calcite-type NiCO₃, point defect V_Ni⁰, 40-atom host supercell
functional: r2SCAN meta-GGA
net spin magnetization integrated over the cell: 0.000 μ_B
highest spin moment of any atom: 1.706 μ_B